When Co_5 on low-temperature (α) cristobalite SiO2(101), 4.9 Cl·nm⁻² (most favorable adsorption geometry found, cluster unreacted with the surface) is calculated with rev-vdW-DF2 (remark: the same calculation in r2SCAN+rVV10 missed its lab check; rests on an intact structure that is metastable against reacting with the surface; a cluster changed between flat and heaped in this method; the flat form may be barely stable, or a saddle; the heaped form may be barely stable, or a saddle), the energy per metal atom referenced to the bulk phase of the metal is 2.58 eV, the average energy per atom needed to remove all atoms of the cluster from the surface to vacuum as free atoms is 2.59 eV and the E_3 + E_2 − E_N (adsorbed clusters, N the total number of atoms) is 3.49 eV.
We ran r2SCAN+rVV10 on a supported Pt_2 cluster on bare InP(110) (best structure found, including reacted configurations) (remark: this method missed its lab check; may include a change of the surface itself; an atom lies within the surface; it reacts with the surface, and a lower structure may well be missing) and found that its energy per metal atom referenced to the bulk phase of the metal is 0.34 eV and its average energy per atom needed to remove all atoms of the cluster from the surface to vacuum as free atoms is 5.77 eV.
When a 4-atom Pd cluster on Ti(0001) (lowest form found, unreacted with the surface) is calculated with RPBE (remark: the same calculation in r2SCAN+rVV10 missed its lab check; a larger cell may hold a lower, longer shape; the slab's magnetism may be an artefact; this method wrongly makes the bulk metal magnetic), the energy per metal atom referenced to the bulk phase of the metal is -1.18 eV.
We ran RPBE on a supported Pd_5 cluster on bare RuO2(110) (most favorable adsorption geometry found, cluster unreacted with the surface) (remark: the same calculation in r2SCAN+rVV10 missed its lab check; the slab's magnetism may be an artefact; this method wrongly makes the bulk metal magnetic) and found that its energy per metal atom referenced to the bulk phase of the metal is 0.80 eV.
We ran r2SCAN+rVV10 on the clean m-WO3(001) surface with an adsorbed W_5 cluster (most favorable adsorption geometry found, cluster unreacted with the surface) (remark: this method missed its lab check; may include a change of the surface itself) and found that its energy per metal atom referenced to the bulk phase of the metal is 2.24 eV and its average energy per atom needed to remove all atoms of the cluster from the surface to vacuum as free atoms is 6.11 eV.
We ran rev-vdW-DF2 on a supported Nb_4 cluster on bare GaN(10-10) (most favorable adsorption geometry found, cluster unreacted with the surface) (remark: the same calculation in r2SCAN+rVV10 missed its lab check; the flat form isn't level) and found that its energy per metal atom referenced to the bulk phase of the metal is 1.49 eV.
When a 4-atom Au cluster on TiN(111) capped by 1 ML F occupying the N sites of the following layer (most favorable adsorption geometry found, cluster unreacted with the surface) is calculated with PBEsol (remark: the same calculation in r2SCAN+rVV10 missed its lab check; a larger cell may hold a lower, longer shape; rests on an intact structure that is metastable against reacting with the surface; an idealized termination), the energy per metal atom referenced to the bulk phase of the metal is 1.90 eV, the average energy per atom needed to remove all atoms of the cluster from the surface to vacuum as free atoms is 1.83 eV and the E_2 + E_2 − E_N (adsorbed clusters, N the total number of atoms) is 1.63 eV.
We ran rev-vdW-DF2 on Fe_2 on clean Ge(100)-p(2×2) with buckled dimers (best structure found, including reacted configurations) (remark: the same calculation in r2SCAN+rVV10 missed its lab check; an atom lies within the surface; it reacts with the surface, and a lower structure may well be missing) and found that its energy per metal atom referenced to the bulk phase of the metal is 1.07 eV and its average energy per atom needed to remove all atoms of the cluster from the surface to vacuum as free atoms is 3.97 eV.